DFT results

| crystal | method | remark | ΔE_ads relative to the free atom, after incorporation into or rearrangement of the surface [eV] |
|---|---|---|---|
| Pt/Au(100), single adatom at a close-packed step | r²SCAN+rVV10 | this method missed its lab check on metal adatoms; one such structure, met by chance | -5.447 |
| lone Pt adatom at a square-microfaceted A step on Cu(111) | r²SCAN+rVV10 | this method missed its lab check on metal adatoms; one such structure, met by chance | -6.398 |
| a single Ir adatom on bare C54-TiSi2(001) | r²SCAN+rVV10 | this method missed its lab check on metal adatoms; a lower site may have been missed; the thin slab distorts; the surface is metastable, as it has a lower form; one such structure, met by chance | -9.496 |
| a single Mn adatom on bare InAs(110) | r²SCAN+rVV10 | this method missed its lab check on metal adatoms; a lower site may have been missed; one such structure, met by chance | -2.794 |
| lone Pd adatom at a square-microfaceted A step on Zn(0001) | r²SCAN+rVV10 | this method missed its lab check on metal adatoms; one such structure, met by chance | -4.913 |